DFT results

β-Ga2O3 (C2/m), interstitial B, in the growth that favours it most, with chemical potentials relative to the elements of -1.44 eV for B; r²SCAN with HSE06 band edges (remark: a lower state may be missing; not checked against measurements); formation energy E_f of the defect with charge +1 for a Fermi level at the top of the valence band: 0.49 eV
ordered Hf0.5Zr0.5O2 (Cmmm, orthorhombic), P interstitial, optimal growth conditions for doping, P at 0 eV on a chemical-potential scale where the pure element is 0; r²SCAN with HSE06 band edges (remark: a lower state may be missing; not checked against measurements); formation energy E_f of the defect with charge -5 for a Fermi level at the top of the valence band: 25.50 eV; formation energy ΔEf with the Fermi level at the center of the bandgap: 1.38 eV
hafnium dioxide (HfO2) (Pca21, orthorhombic), F at the O position, 4a Wyckoff site, 3 Hf + 1 O neighbours at a mean 2.21 Å, growth conditions most favourable to the defect, Δμ_F = -5.08 eV, Δμ_O = -5.64 eV; r²SCAN with HSE06 band edges (remark: not checked against measurements); formation energy E_f of the defect with charge +1 for a Fermi level at the top of the valence band: -4.26 eV; formation energy E_f of the defect with charge -1 for a Fermi level at the top of the valence band: 6.60 eV; formation energy ΔEf with the Fermi level at the center of the bandgap: -1.22 eV
ZrO2 (P42/nmc), interstitial Pt, in the growth that favours it most, with chemical potentials relative to the elements of 0 eV for Pt; r²SCAN with HSE06 band edges (remark: a lower state may be missing; not checked against measurements); formation energy E_f of the defect with charge +2 for a Fermi level at the top of the valence band: -0.19 eV; formation energy E_f of the defect with charge +1 for a Fermi level at the top of the valence band: 3.60 eV; formation energy E_f of the defect with charge 0 for a Fermi level at the top of the valence band: 6.61 eV; formation energy ΔEf with the Fermi level at the center of the bandgap: 5.52 eV
3R-molybdenum(IV) sulfide, Zr at the Mo position, under the most favourable growth conditions for the dopant, Δμ_Zr = -2.75 eV and Δμ_Mo = -0.32 eV relative to the elemental phases; r²SCAN+rVV10 with HSE06 band edges (remark: not checked against measurements); formation energy E_f of the defect with charge -1 for a Fermi level at the top of the valence band: 1.96 eV; formation energy E_f of the defect with charge -2 for a Fermi level at the top of the valence band: 2.68 eV; formation energy ΔEf with the Fermi level at the center of the bandgap: 1.25 eV
anatase titania (I41/amd, tetragonal), C interstitial, chemical potentials referenced to the elemental phases; HSE06 hybrid DFT (remark: a lower state may be missing; not converged with the cell's size; not checked against measurements); formation energy E_f of the defect with charge +3 for a Fermi level at the top of the valence band: -6.16 eV
α-trisilicon tetranitride, Ba at the Si position, Wyckoff 6c, CN = 4 (N), d_avg = 1.74 Å, growth conditions minimizing the formation energy, with μ_Ba − μ_Ba(element) = -2.52 eV and μ_Si − μ_Si(element) = -1.6 eV; r²SCAN with HSE06 band edges (remark: not converged with the cell's size; not checked against measurements); formation energy E_f of the defect with charge 0 for a Fermi level at the top of the valence band: 7.03 eV; formation energy E_f of the defect with charge -2 for a Fermi level at the top of the valence band: 12.52 eV
h-boron nitride, Pd interstitial, optimal growth conditions for doping, Pd at 0 eV on a chemical-potential scale where the pure element is 0; r²SCAN+rVV10 with HSE06 band edges (remark: a lower state may be missing; not checked against measurements); formation energy E_f of the defect with charge +1 for a Fermi level at the top of the valence band: 1.56 eV; formation energy E_f of the defect with charge 0 for a Fermi level at the top of the valence band: 3.09 eV; formation energy E_f of the defect with charge -1 for a Fermi level at the top of the valence band: 8.36 eV; formation energy E_f of the defect with charge -2 for a Fermi level at the top of the valence band: 13.14 eV; formation energy ΔEf with the Fermi level at the center of the bandgap: 3.09 eV
ordered Mg0.125Zn0.875Se (F-43m, cubic), Ti at the Mg position, ordered alloy, under the most favorable growth conditions for the defect, Δμ_Ti = -0.95 eV and Δμ_Mg = -1.26 eV relative to the elemental phases; r²SCAN with HSE06 band edges (remark: not checked against measurements); formation energy E_f of the defect with charge +2 for a Fermi level at the top of the valence band: -1.45 eV; formation energy E_f of the defect with charge +1 for a Fermi level at the top of the valence band: -0.65 eV; formation energy E_f of the defect with charge 0 for a Fermi level at the top of the valence band: 0.99 eV; formation energy ΔEf with the Fermi level at the center of the bandgap: 0.59 eV
ordered In0.125Al0.875N (Cm, monoclinic), Ti interstitial, ordered alloy, Δμ_Ti = -3.77 eV relative to the elemental phase; r²SCAN with HSE06 band edges (remark: a lower state may be missing; an unsure finite-size correction; not checked against measurements); formation energy E_f of the defect with charge +4 for a Fermi level at the top of the valence band: -0.52 eV; formation energy E_f of the defect with charge +3 for a Fermi level at the top of the valence band: 0.48 eV; formation energy ΔEf with the Fermi level at the center of the bandgap: 7.28 eV
magnesium aluminum oxide spinel (Fd-3m, cubic), La at the Mg position, under the most favourable growth conditions for the dopant, Δμ_La = -1.58 eV and Δμ_Mg = -0.73 eV relative to the elemental phases; r²SCAN with HSE06 band edges (remark: not checked against measurements); formation energy E_f of the defect with charge +1 for a Fermi level at the top of the valence band: -1.87 eV; formation energy ΔEf with the Fermi level at the center of the bandgap: 1.72 eV
cubic yttrium(III) oxide (Ia-3, cubic), W interstitial, chemical potentials referenced to the elemental phases; HSE06 hybrid DFT (remark: a lower state may be missing; a hybrid suits this metal reservoir poorly; not checked against measurements); formation energy E_f of the defect with charge +1 for a Fermi level at the top of the valence band: 2.49 eV; formation energy E_f of the defect with charge 0 for a Fermi level at the top of the valence band: 6.82 eV
tetragonal PbTiO3 (P4mm), interstitial Cl, with chemical potentials relative to the elements of 0 eV for Cl; r²SCAN with HSE06 band edges (remark: a lower state may be missing; not checked against measurements); formation energy E_f of the defect with charge +3 for a Fermi level at the top of the valence band: 2.18 eV
B-tantalum(V) oxide (C2/c, monoclinic), Li interstitial, optimal growth conditions for doping, Li at -1.94 eV on a chemical-potential scale where the pure element is 0; r²SCAN with HSE06 band edges (remark: a lower state may be missing; not checked against measurements); formation energy E_f of the defect with charge +1 for a Fermi level at the top of the valence band: -3.71 eV; formation energy ΔEf with the Fermi level at the center of the bandgap: -1.34 eV
beta-carborundum, La at the C position, chemical potentials referenced to the elemental phases; HSE06 hybrid DFT (remark: an unsure finite-size correction; a hybrid suits this metal reservoir poorly; not checked against measurements); formation energy E_f of the defect with charge +5 for a Fermi level at the top of the valence band: 6.87 eV
cubic strontium titanium oxide, Cr interstitial, optimal growth conditions for doping, Cr at 0 eV on a chemical-potential scale where the pure element is 0; r²SCAN with HSE06 band edges (remark: a lower state may be missing; not checked against measurements); formation energy E_f of the defect with charge +4 for a Fermi level at the top of the valence band: -6.12 eV; formation energy E_f of the defect with charge +3 for a Fermi level at the top of the valence band: -4.38 eV; formation energy E_f of the defect with charge +2 for a Fermi level at the top of the valence band: -2.63 eV; formation energy ΔEf with the Fermi level at the center of the bandgap: 0.54 eV
wurtzite cadmium(II) sulfide, Ge at the Cd position, under the most favourable growth conditions for the dopant, Δμ_Ge = 0 eV and Δμ_Cd = -0.9 eV relative to the elemental phases; r²SCAN+rVV10 with HSE06 band edges (remark: not checked against measurements); formation energy E_f of the defect with charge +2 for a Fermi level at the top of the valence band: -1.72 eV; formation energy E_f of the defect with charge +1 for a Fermi level at the top of the valence band: -0.31 eV; formation energy E_f of the defect with charge 0 for a Fermi level at the top of the valence band: 1.10 eV; formation energy ΔEf with the Fermi level at the center of the bandgap: 0.51 eV